Simulation summary

When one Ne atom in amorphous sp²-bonded BN is calculated with rev-vdW-DF2 on r²SCAN+rVV10 geometries (remark: not checked against measurements; the glass is a bond-switching model; in some cells counted from a lower form of the glass), the activation energy for diffusion, from the most stable site to the top of the easiest path through the glass (median of 5 cells) is 1.66 eV. We ran RPBE on r²SCAN+rVV10 geometries on one Cs atom on a freestanding ML h-BN membrane with a tetra-vacancy (B site and its three nearest-neighbour sites empty) (remark: not checked against measurements) and found that its permeation barrier across the sheet, referenced to the landing site is 7.33 eV. When 3C-SiC (space group F-43m) doped with 1.5×10²¹ cm⁻³ As occupying 3.12% of the C sites (neutral dopants on a regular lattice, r2SCAN cell of the dopant-free crystal, SOC off) is calculated with TASK on r²SCAN geometries (remark: the same calculation in HSE06 missed its lab check), the calculated band gap change of the undoped host at the same electron concentration in a jellium background is -0.045 eV, the m*_opt (undoped host + jellium, same electron concentration) is 0.346 mₑ and the Drude plasma frequency of the pristine host with the same electron concentration and a uniform compensating background is 2.45 eV. When the isolated neutral O–Ag diatomic system (lowest electronic state obtained, classical binary collision, repulsive part of the potential only, oxygen on silver at rest, incident energy in the lab frame) is calculated with scalar-relativistic r²SCAN (remark: not checked against measurements), the cross-section for nuclear stopping at an energy of 115 eV is 71.2 eV Å², the cross-section for nuclear stopping at an energy of 344 eV is 127 eV Å², the cross-section for nuclear stopping at an energy of 1148 eV is 217 eV Å² and the cross-section for nuclear stopping at an energy of 3445 eV is 298 eV Å². We ran r²SCAN+rVV10 on the reaction Si-O + HCl → Si-Cl + H-O of one molecule with one Si-O bond in amorphous organosilicate dielectric (SiCOH) containing one -CH3 group per silicon atom (simulated as Si₂₂C₂₂O₃₃H₆₆) (representative site, bond length 1.63 Å, first shell of attacked Si: 3 O + 1 C, first shell of leaving O: 2 Si at 133° to the bond, product-state value) (remark: the glass is a bond-switching model) and found that its attacked-Si Bader charge is 3.07 e, its atoms-in-molecules (AIM) net charge of the leaving oxygen is -1.47 e, its net Bader charge on the reacting molecule's Cl is -0.77 e and its AIM charge on the hydrogen atom being transferred is 0.64 e. When gaseous Mo(MeCp)(CO)2⁻ (singlet, anion of: dicarbonyl(methylcyclopentadienyl)molybdenum) is calculated with B2GP-PLYP-D3(BJ)//ωB97X-D3(BJ), the triplet energy relative to the singlet (without ZPE) is 0.43 eV. When a polar tetragonal (P4mm) PbTiO₃(001) slab between the (001) faces of two short-circuited platinum electrodes (17 cation planes thick, ending in TiO2, fcc Pt strained to fit the film, abrupt single-domain model, with Zr in place of all the outermost cations at its top interface) is calculated with RPBE on r²SCAN+rVV10 geometries (remark: not checked against measurements), the energy difference between the two polarisation directions (upward minus downward) is -1.51 J/m². We ran LDA on r²SCAN geometries on the γ-line for a rigid shift of 1/2[1-11] on the (110) plane of cubic molybdenum (Mo) (Im-3m, no. 229) (ε∥ = −2% (biaxial, in-plane, tension positive)) (remark: not checked against measurements) and found that its unstable stacking-fault energy, relaxed only along the normal is 1410 mJ/m². When an O atom (bonded to 1 In and 3 Zn at 1.87 to 2.24 Å) in low-density amorphous structure of InGaZnO₄ at 4.75 grams per cubic centimetre (pristine, quenched model 3) is calculated with LAK on r²SCAN geometries (remark: such values missed their lab check; a learned potential made the glass), the ¹⁷O quadrupolar coupling constant C_Q is 3.58 MHz. When interstitial Au in 2H-WS2 (P63/mmc) is calculated with r²SCAN+rVV10 with HSE06 band edges (remark: a lower state may be missing; a charge may not be stable), the zero-phonon line (ZPL) for hole capture at q = 0 is 1.23 eV, the relaxation energy for hole capture in charge state 0 is 0.27 eV and the full width at half maximum of the emission band at 300 K for hole capture at charge 0 is 0.28 eV. We ran CCSD(T)//ωB97X-D3(BJ) on the gas-phase dissociative ionization e⁻ + SiF3(OEt) → SiF2(OEt)⁺ + F + 2 e⁻ (remark: not checked against measurements) and found that its minimum energy thermochemically required for the reaction at 0 K is 14.78 eV. We ran transition-state theory on optB88-vdW//r²SCAN+rVV10 on the reaction C11H19O2* + H2O → Hthd + OH* at a full inhibitor layer of 2,2,6,6-tetramethyl-3,5-heptanedione (enol) (bound by Hthd → C11H19O2* + ½ H2; 1.3 per nm²) on bare tungsten(110) (1.48 nm² supercell, gas pressure 10 Pa) (remark: r2SCAN+rVV10 missed its lab check on layers' densities and losses) and found that its Arrhenius desorption energy E_des of the gaseous product, T = 250 °C is 2.51 eV and its base-10 logarithm of the product desorption rate constant in s⁻¹ at 250 °C is -2.8. We ran r²SCAN-D4//ωB97X-D3(BJ) on the dissociation of Si₃Cl₈ into SiCl₃SiClSiCl₃ and Cl in the gas phase (parent molecule: octachlorotrisilane) (remark: not checked against measurements) and found that its bond cleavage energy at 0 K is 4.37 eV. When Be on Ga's site in β-Ga2O3 (C2/m) (charge -1, on the Ga site with 4 O at 1.84 to 1.87 Å, atom: Ga with 4 O at 1.83 to 1.87 Å, 2.9 Å from the defect) is calculated with HSE06 ΔSCF on r²SCAN geometries (remark: such values missed their lab check, which had only other elements), the Ga 2p XPS chemical shift vs. the equivalent site in the defect-free crystal is -0.42 eV and the ΔEB(Ga 2p) relative to the perfect-crystal Ga site average is -0.38 eV. We ran PBEsol on cubic Hg₃Tl (Pm-3m, no. 221) (geometry optimized at the r²SCAN level) and found that its resistivity–mean free path product, constant-λ approximation is 14.1 ×10⁻¹⁶ Ω m². We ran PBE0-D3(BJ)//ωB97X-D3(BJ) on the gas-phase dissociative electron attachment e⁻ + RuMeF3 → RuMeF2⁻ + F (remark: not checked against measurements; a ground state's spin is unsure) and found that its minimum energy thermochemically required for the reaction at 0 K is 1.45 eV.